[DD-RSH-CAM] ZnInGaO4 (R3m), Ti on Ga's site: nearest-neighbour distance d_NN of Ti (neighbour: O), charge +1 = 1.85 Å, displacement of Ti from the lattice site in charge state +1 = 0.01 Å, nearest-neighbour distance d_NN of Ti (neighbour: O), charge 0 = 1.90 Å, displacement of Ti from the lattice site in charge state 0 = 0.06 Å
[DD-RSH-CAM] monoclinic HZO (HfZrO4) (P2_1, no. 4), Ti_{Hf}, alloy with an ordered atomic arrangement: nearest-neighbour distance d_NN of Ti (neighbour: O), charge +2 = 1.84 Å, displacement of Ti from the lattice site in charge state +2 = 0.37 Å, nearest-neighbour distance d_NN of Ti (neighbour: O), charge 0 = 1.83 Å, displacement of Ti from the lattice site in charge state 0 = 0.18 Å, nearest-neighbour distance d_NN of Ti (neighbour: O), charge -1 = 2.01 Å, displacement of Ti from the lattice site in charge state -1 = 0.08 Å